| Crystal | Space group | System | Theory | Work function [eV] | experiment |
|---|---|---|---|---|---|
| BaNiO3-type barium titanium selenide | - | (10-10) surface | r2SCAN+rVV10 | 4.3 | - |
| NbSi<sub>2</sub>Zr<sub>2</sub> | P4/mbm | (100) surface | DFT (r2SCAN) | 3.9 | - |
| BaAu2Cd3 | C2/m | (001) surface | DFT (r2SCAN) | 3.7 | - |
| V<sub>3</sub>Zn | Pm-3n | (310) surface | DFT (PBEsol) | 4.3 | - |
| Er<sub>5</sub>O<sub>12</sub>Rh<sub>2</sub> | C2/m | (11-2) surface | DFT (r2SCAN) | 5.3 | - |
| EuGe2-type calcium disilicide | - | (11-22) surface | r2SCAN+rVV10 | 3.5 | - |
| C<sub>3</sub>Mo<sub>2</sub>Ti<sub>2</sub> | C2/m | (101) surface | DFT (PBEsol) | 4.2 | - |
| CePtSi<sub>2</sub> | Cmcm | (101) surface | DFT (r2SCAN) | 4.0 | - |
| NbSiZr | Pnma | (101) surface | DFT (r2SCAN) | 3.8 | - |
| GeZr<sub>2</sub> | I4/mcm | (103) surface | DFT (PBEsol) | 3.7 | - |
| N<sub>4</sub>OTi<sub>5</sub> | Immm | (011) surface | DFT (r2SCAN) | 3.1 | - |
| Nb5SiB2 | I4/mcm | (001) surface | DFT (r2SCAN) | 4.5 | - |
| FeB-type hafnium monosilicide | - | (210) surface | DFT (r2SCAN) | 4.2 | - |
| MnU | Fd-3m | (211) surface | DFT (PBEsol) | 3.7 | - |
| AlB2-type titanium diboride | - | (10-11) surface | DFT (r2SCAN) | 4.5 | TiB2 (P6/mmm): work function = 4.08 eV (extrapolated to 0 K from linear high-temperature dependence) |
| V6GeSi | Pm-3 | (111) surface | DFT (r2SCAN) | 4.0 | - |
| Mn2Co21B6 | Fm-3m | (100) surface | DFT (r2SCAN) | 4.3 | - |
| Al<sub>2</sub>Fe<sub>3</sub>Si<sub>4</sub> | Cmcm | (110) surface, ISPIN = 1 | DFT (r2SCAN) | 4.7 | - |
| AlHf<sub>2</sub>Nb | Cmcm | (010) surface | DFT (r2SCAN) | 4.6 | - |
| Ag<sub>8</sub>Pt | I4/mmm | (100) surface | DFT (r2SCAN) | 4.2 | - |
| SbTa<sub>3</sub> | Pm-3n | (221) surface | DFT (r2SCAN) | 3.9 | - |
| GeN<sub>2</sub>Y<sub>3</sub> | P6<sub>3</sub>/mmc | (10-10) surface | DFT (r2SCAN) | 2.5 | - |
| N<sub>5</sub>Zr<sub>4</sub> | C2/m | (31-2) surface | DFT (r2SCAN) | 2.5 | - |
| BaLi<sub>4</sub>Pd<sub>2</sub> | P4<sub>2</sub>/mnm | (100) surface | DFT (r2SCAN) | 2.1 | - |